Calculated properties

GGA-PBEsol run on Mo2WZrS8 [#187], rhenium-on-molybdenum substitution (Re_Mo), 1 in every 6 substituted finished: electronic density of states near the Fermi level (within about 0.4 eV) = 0.269 states/eV per atom